At the HISS level, Cl-doped amorphous In-Ga-O (one Cl_O, In:Ga = 1:5) (O site, pre-defect bonds to Ga of 1.83/1.95/1.95 Å, E$_{F}$ = E$_{C}$, vs. ½Cl$_{2}$ and ½O$_{2}$) (remark: a learned potential made the glass; not checked against measurements; one site in one model) shows an energy required to form the defect in charge state +1 of 2.50 eV and an energy required to form the defect in charge state -1 of 2.86 eV.
According to DFT (r2SCAN), Si on Ga's site next to Si on Ga's site in InGaZnO4 (P2/m) (Ga and Zn ordered in rows, charge +2, Ci but nearly C2h symmetry, atom: one of the defect's two Si, with 4 O as neighbours) has an Einstein frequency along the stiffest axis (all other atoms fixed) of 669 cm-1, a ν̃_E (intermediate-stiffness axis, all other atoms fixed) of 634 cm-1 and an Einstein-oscillator wavenumber ν̃_E for one atom vibrating along its axis of smallest force constant in an otherwise rigid lattice of 574 cm-1.
According to HSE06 on r2SCAN+rVV10 geometries, the NbOI$_{2}$-type NbOCl$_{2}$ monolayer (at +4% strain along the metal-oxygen chain axis with the other axis held, in a form with no polar shift, on the polar form's lattice) (remark: not checked against measurements) has an energy relative to the polar phase of 498.91 meV per 8-atom cell.
According to transition-state theory on optB88-vdW//r2SCAN+rVV10, tetrakis(dimethylamido)molybdenum adsorbed on a full inhibitor layer of butanethiol (bound by BuSH → C4H9S* + ½ H2; 5.9 per nm²) on clean molybdenum (110) surface (lateral cell area: 1.54 nm²) (remark: not checked against measurements; with estimated vibrations) has a common logarithm of k$_{des}$ in s⁻¹ for the molecularly adsorbed species leaving intact at 150 °C of 12.2.
According to ωB97M-V/C-PCM//B3LYP-D4, Si-C cleavage by HF(aq) in Si(OH)$_{3}$-CH(SiH$_{3}$)$_{2}$ (cluster model for SiC or SiCO) (microsolvated by 3 extra waters, 1 mol/L etchant, associative route) (remark: this method missed its lab check; the change with temperature is unreliable) has a lg(k/s⁻¹) per bond from Eyring theory at 80 °C and c(etchant) = 1 mol/L of -10.2.
At the RPBE on rescaled rev-vdW-DF2 geometries level, the B_Mo defect 5.0 Å beneath the Si-terminated surface of tetragonal MoSi$_{2}$(112) (B moves off-site on relaxation) (remark: the same calculation in rev-vdW-DF2 missed its lab check on pure metals; metastable, as the impurity lies lower away from the site) shows a substitution energy of B for Mo (B referenced to gas-phase BH$_{3}$ minus 3/2 H$_{2}$, Mo to solid Mo) of 4.22 eV.
According to transition-state theory on optB88-vdW//r2SCAN+rVV10, the reaction Mo(CO)6 → Mo(CO)5* + CO on wurtzite CoO(0001) with 5.7 bridging OH per nm² (a model of cobalt's native oxide) (1.40 nm² cell, gas at 10 Pa) (remark: not checked against measurements; this method nearly closes the oxide's gap) has a decadic logarithm of the rate constant for release of the gaseous product from the surface in s⁻¹ at 250 °C of 11.8.
According to r2SCAN + T-matrix and Boltzmann transport, substitutional Ba on the Al site (Ba$_{Al}$) in α-aluminium oxide (q = -1, Ba displaced from the lattice site, without electron-phonon scattering, isotropic average) (remark: this method missed its lab check on dopants that give free carriers; the defect's scattering is probably a little low) has a phononic thermal conductivity at 300 K with 1 × 10¹⁷ defects per cubic centimeter of 39.5 W/(m·K), a 300 K lattice thermal conductivity at a defect density of 1E18 cm-3 of 39.2 W/(m·K), a lattice thermal conductivity at 300 K for a defect concentration of 1 × 10¹⁹ cm⁻³ of 36.6 W/(m·K), a κ$_{ph}$ (T = 300 K, N$_{def}$ = 1 × 10²⁰ cm⁻³) of 25.8 W/(m·K) and a κ$_{L}$ at 300 K with 1 × 10²¹ defects/cm³ of 11.2 W/(m·K).